DFT results

1. reaction Ru(dmpd)2(g) + 3 CH3CH2OH(g) → Ru(s) + 3 CH3CHO(g) + 7 C2H4(g), dmpd: 2,4-dimethylpentadienyl: ωB97M(2) with measured sublimation enthalpies (remark: the same calculation in ωB97M-V missed its lab check) reaction enthalpy at 298 K 5.08 eV
2. amorphous multicomponent oxide with In, Ga and Zn cations in a mole ratio of 4:1:1, Zn atom (bonded to 4 O; 3.76 Å from the defect) at interstitial H (charge -1; as H on metal; nearest metals In at 1.8 Å, Zn at 2.1 Å, In at 2.6 Å, Zn at 2.8 Å and In at 3.0 Å): DFT-r2SCAN (remark: such values missed their lab check; a learned potential made the glass; usually not the lowest form at this charge) quadrupole coupling C_Q of ⁶⁷Zn -18.6 MHz, field-gradient asymmetry η 0.83
3. amorphous multicomponent oxide with In, Ga and Zn cations in a mole ratio of 2:1:3, O atom (bonded to 4 In; 3.81 Å from the defect) at interstitial H (charge +1; as a hydroxyl; nearest metals Zn at 2.3 Å, In at 2.3 Å, Zn at 2.4 Å, Ga at 2.7 Å and Zn at 3.0 Å): LAK on r²SCAN geometries (remark: such values missed their lab check; a learned potential made the glass; the sign means little, as η is near 1) quadrupole coupling C_Q of ¹⁷O -1.36 MHz
4. bare, unpassivated (110) RuAl, surface Ru atom (bonded to 6 Al and 4 Ru, and to Cl of the adsorbate; 0.1 Å above the adsorbate-free surface's top heavy atom; one of 2 alike) beside reacted SiH2Cl2 (split into ClSi (on Ru), 2 × H (on Ru) and Cl (on Al and Ru)), adsorbed at a surface density of 1.00 × 10¹⁴ per cm²: PBEsol ΔSCF on r²SCAN+rVV10 geometries (remark: its lab check passed, but had no case like this; its calibration, in a metal, may not carry over; other products may be lower) core-level Ru 3d5/2 binding energy (from the Fermi level, calibrated to one measured line) 278.70 eV
5. amorphous In-Ga oxide (In:Ga = 1:2), O atom (neighbours Ga at 1.89 Å (which has 5 O), Ga at 2.07 Å (5 O), In at 2.09 Å (5 O), In at 2.22 Å (6 O); 3.97 Å from the defect) at an O vacancy (charge +2; the missing O was bonded to 2 In and 1 Ga; nearest metals Ga at 2.1 Å, In at 2.4 Å, In at 2.7 Å, Ga at 3.0 Å and Ga at 3.4 Å): r²SCAN ΔSCF (remark: not checked against measurements; a learned potential made the glass; without the cell's charged background, about 0.2 eV higher per unit of positive charge) core-level O 1s binding-energy shift (relative to its element's mean in the defect-free film) 0.31 eV
6. one Xe atom on free-standing monolayer h-BN with a four-atom hole (one N and its three neighbours) whose 6 rim atoms are replaced by O: r²SCAN+rVV10 zero-point correction to the energy relative to the free gas (at the transition state for passing through) 0.019 eV
7. Al on W's site in a stack of orthorhombic Hf0.5Zr0.5O2 between W(001) electrodes, electrode surface layer at interface 1, local coordination 2×Hf + 8×W, areal concentration 7.5×10¹³ cm⁻²: DFT-HSE06 (remark: one site in one model) Bader charge of the Al atom 0.49 e
8. gas-phase unimolecular decomposition of the AlH(OSiH₃) cation to the AlH cation and neutral SiH₃O: ωB97M-V//ωB97X-D3(BJ) (remark: not checked against measurements) dissociation energy at 0 K 5.46 eV
9. clean Mo(110), reaction Mo(CO)6 → Mo(CO)5* + CO* at a full inhibitor layer of butanethiol (bound by BuSH → C4H9S* + ½ H2; 5.9 per nm²), 1.54 nm² surface unit cell: r²SCAN+rVV10 (remark: not checked against measurements; other bonds change too; the inhibitors move aside, over an unknown barrier) reaction energy (from the separated reactants to the adsorbed products) -1.01 eV
10. gaseous Co(CO)(NO), name: carbonyl(nitrosyl)cobalt: CCSD(T)//ωB97X-D3(BJ) (remark: not checked against measurements) adiabatic ionization energy 7.46 eV, vertical electron affinity 1.07 eV, adiabatic electron affinity 1.54 eV
11. amorphous multicomponent oxide with In, Ga and Zn cations in a mole ratio of 1:3:2, O atom (bonded to 3 Ga; 2.69 Å from the defect) at an O vacancy holding one H (charge +1; as H on metal; the missing O was bonded to 1 In and 3 Ga; nearest metals Ga at 1.6 Å, Ga at 2.3 Å, In at 2.4 Å, Ga at 2.5 Å and Ga at 3.1 Å): DFT-r2SCAN (remark: such values missed their lab check; a learned potential made the glass) quadrupole coupling C_Q of ¹⁷O 6.21 MHz, field-gradient asymmetry η 0.25
12. a free-standing (110) film of 6 cation layers cut from tetragonal (P42/nmc) HfO2, indexed on a 3.6 × 3.6 × 5.2 Å cell, with 2 HF taken up on each face per 26 Å² cell: r²SCAN+rVV10 (remark: not checked against measurements; it may have no barrier to the lower form; sensitive to the arrangement of H; only metastable; the k-mesh can miss a band edge) ionisation energy (mean of both faces) 7.48 eV, electron affinity (mean of both faces) 2.17 eV, calculated band gap (counting any surface states) 5.30 eV
13. hafnon (hafnium silicate), V_O–Hᵢ complex, charge 0, spin 1/2, about Cs symmetry, nucleus: Si with 1 H at 1.47 Å and 3 O at 1.62 Å, 3.18 Å from the atom with the most spin: DD-PBE0 on HSE06 geometries (remark: this charge is never the stable one) net spin on the atom (in its Voronoi cell) 0.059 electrons
14. gaseous Zr(iPr)(OMe)3, name: isopropyltrimethoxozirconium: ωB97M-V//ωB97X-D3(BJ) (remark: not checked against measurements) vertical ionization energy 7.93 eV, adiabatic ionization energy 7.11 eV
15. a-In-Ga-Zn-O (In:Ga:Zn = 2:1:2) containing an H_i defect, sample #2, 161 atoms: DFT-HSE06 (remark: a learned potential made the glass; not checked against measurements; the RPA puts such levels lower in energy) transition level below conduction band (+1/-1, between each charge's most stable site, counting only the hydride at -1) -1.03 eV, transition level below conduction band (+1/-1, between each charge's most stable site) -0.84 eV
16. a 5-atom Ag cluster on W(110), lowest flat-lying form: r²SCAN+rVV10 shortest Ag-Ag distance within the cluster 2.85 Å, shortest distance to a surface W atom 2.70 Å, net Bader charge on the cluster -0.95 e, net Hirshfeld spin moment on the cluster 0.0 μB, adhesion energy against the free cluster frozen in this shape (positive if bound) 10.09 eV
17. the reaction BH2OC(CF3)(CHC(CF3)(O))* → hfac* + BH2* on Ir(211), hfac: hexafluoroacetylacetonate: harmonic transition-state theory on rev-vdW-DF2 (remark: this method missed its lab check on barriers; a lower path, on which other bonds change too, may exist; the barrier may be far too high, as the path may not begin at the reactant's lowest pose; further bonds break past the saddle) log10 of the backward rate constant in s⁻¹ (300 °C, per site at unit coverages) 3.9, log10 of the reaction probability per collision from the gas (300 °C) 0.0
18. amorphous InGaZnO4 with 6.9 OH per nm², reaction O-BCl2* + H2O → O-BCl(OH)* + HCl (co-reactant's ligand exchange; following O-H* + BCl3 → O-BCl2* + HCl; the grafted B is bonded to one O and one OH of the surface), 1.16 nm² cell: rev-vdW-DF2//r²SCAN+rVV10 (remark: not checked against measurements; one patch of a glass that a learned potential made) adsorption energy before reaction (negative if bound) -0.92 eV, reaction energy (from the separated reactants to the separated products) -0.02 eV, reaction energy (from the separated reactants to the separated products, at the best site found) -0.14 eV
19. aqueous reaction of HF with Si(NHSiH₃)(NH₂)₂–NH₂ (a molecular model of silicon nitride) to cleave the Si–N linkage, associative attack at 1 molar etchant, with 3 more water molecules included explicitly: ωB97M-V/SMD//B3LYP-D4 (remark: this method missed its lab check; ωB97M-V's Si-N barriers are far below those from measured etch rates) gas-phase electronic part of the Gibbs energy barrier at 25 °C -6.3 kJ/mol, continuum solvation part of the Gibbs energy barrier at 25 °C 40.9 kJ/mol, zero-point part of the Gibbs energy barrier at 25 °C -12.8 kJ/mol, thermal enthalpy part of the Gibbs energy barrier at 25 °C 5.1 kJ/mol, entropic (-TΔS) part of the Gibbs energy barrier at 25 °C -12.7 kJ/mol
20. two-atom system of uncharged Mn and Rb in free space, lowest-energy state found, ratio of the interatomic potential to the unscreened nuclear repulsion: scalar-relativistic r²SCAN (remark: not checked against measurements) screening function (0.25 Å apart) 0.180, screening function (0.3 Å apart) 0.143, screening function (0.35 Å apart) 0.112, screening function (0.4 Å apart) 0.0877, screening function (0.45 Å apart) 0.0702, screening function (0.5 Å apart) 0.0574
21. gaseous TiF(OH), name: fluoro(hydroxo)titanium: ωB97M-V without VV10//ωB97X-D3(BJ) (remark: not checked against measurements) mean static electronic polarizability 8.52 Å³
22. NiAl (Pm-3m), slip by [001] on (100): DFT-r2SCAN (remark: not checked against measurements) unstable stacking fault energy (relaxed only along the normal) 1635 mJ/m², fraction of the slip at the energy's maximum (relaxed only along the normal) 0.5, greatest restoring stress (relaxed only along the normal) 19.53 GPa
23. cubic titanium nitride (TiN) (#225), under equibiaxial tensile strain in the (111) plane, relaxed along the normal: DFT-r2SCAN (remark: past the first instability in r2SCAN) in-plane normal stress (along [1-10], at the highest stress, positive in tension) 56.9 GPa, in-plane normal stress (perpendicular to [1-10] in the plane, at the highest stress, positive in tension) 56.9 GPa, shortest Ti-N distance (among the unstrained crystal's neighbours, at the highest stress) 2.31 Å, longest Ti-N distance (among the unstrained crystal's neighbours, at the highest stress) 2.31 Å
24. a-Al₂O₃, reaction Al-O + HF → Al-F + H-O of one molecule with one Al-O bond, at one 1.91 Å bond picked as typical, with the attacked Al bonded to 5 O, and the leaving O to 4 Al at angles of 91°, 92° and 156° to the bond, in the product: r²SCAN+rVV10 (remark: a learned potential made the glass; the molecule splits at another bond first; the attacked bond doesn't fully break) distance from the attacked Al to the leaving O 2.25 Å, distance from the attacked Al to the molecule's F 1.81 Å, distance from the molecule's F to the transferred H 1.42 Å, distance from the leaving O to the transferred H 1.03 Å
25. parallel bilayer of H-MoTe2 midway between AbA BcB and AbA CaC stacking, 8 GPa pressure applied perpendicular to the layers, first letter is the lowest site, anion sites in capitals: rev-vdW-DF2 (remark: not checked against measurements; sensitive to the choice of valence shells) energy (enthalpy) relative to AbA BcB stacking 94.49 meV per unit cell, interlayer spacing between the facing atomic planes 2.977 Å
26. Cu₂O(100) model of the Cu native oxide, with 5.6 bridging OH sites per nm², reaction O-H* + AlMe2(OiPr) → O-AlMe(OiPr)* + CH4 (AlMe2(OiPr) = isopropoxodimethylaluminium), 1.43 nm² surface unit cell: r²SCAN+rVV10 length of the new Al-O bond in the product 1.72 Å
27. isolated Mn atom on unsupported graphene with a divacancy whose rim has 4 C sites occupied by N, at the site where it adsorbs: r²SCAN+rVV10 (remark: this method missed its lab check) distance from the sheet's mid-plane 0.01 Å
28. hexagonal cobalt (Co) (#194), (0001) cleavage through a layer of substitutional S on Co sites, sulfur sheet concentration 4.78/nm², equivalent to 1 in every 4 primitive planar cells, neutral supercell, split at an interlayer distance of 1.98 Å: DFT-PBEsol rigid separation energy (at a rigid opening of 2.2 Å) 3.667 J/m², rigid separation energy (rigidly separated, far apart) 3.943 J/m²
29. BN (F-43m), As on B's site, charge +1, 1 unpaired electron, no free-carrier scattering, 1e20 defects/cm³: PBEsol (partly with r²SCAN force constants) + T-matrix and Boltzmann transport (remark: the same calculation in r2SCAN missed its lab check on dopants that give free carriers; the defect's scattering is probably a little low; leaves out scattering by the defect's spin or reorientation; from a small supercell, whose images affect the defect strongly) mean phonon-defect scattering rate (3 THz) 1.1 ns⁻¹, mean phonon-defect scattering rate (4 THz) 4.5 ns⁻¹, mean phonon-defect scattering rate (6 THz) 89 ns⁻¹, mean phonon-defect scattering rate (8 THz) 520 ns⁻¹, mean phonon-defect scattering rate (12 THz) 110 ns⁻¹, mean phonon-defect scattering rate (16 THz) 130 ns⁻¹
30. dissociative ionization of gas-phase GeHFCl by electron impact to give GeHF⁺ + Cl + 2e⁻: CCSD(T)//ωB97X-D3(BJ) (remark: not checked against measurements) thermochemical threshold energy at 0 K 12.31 eV
31. gaseous HfH2Cl2, name: dichlorodihydridohafnium: ωB97M-V//ωB97X-D3(BJ) Hf 5d share of the extra electron's orbital in the relaxed anion 80 %, Hf 6s share of the extra electron's orbital in the relaxed anion 9 %, share of the extra electron's orbital in the relaxed anion that lies outside the free atoms' occupied shells 7 %, root-mean-square radius of the extra electron's orbital in the relaxed anion 1.7 Å
32. dissociative electron attachment to gas-phase AsH₂(OH) yielding H⁻ and AsH(OH): ωB97M-V//ωB97X-D3(BJ) (remark: not checked against measurements) thermochemical threshold energy at 0 K 2.14 eV